| compound | symmetry | functional | result |
|---|---|---|---|
| Eu4RhPt3 | Pmm2 | DFT (r2SCAN) | calculated density 11.27 g/cm^3; cohesive energy per atom 4.77 eV per atom; N(E<sub>F</sub>) 1.54 per eV per atom |
| ThPO<sub>4</sub>Br | P2<sub>1</sub>/c | r2SCAN+rVV10 | magnetic moment per atom 0.00 μB/atom |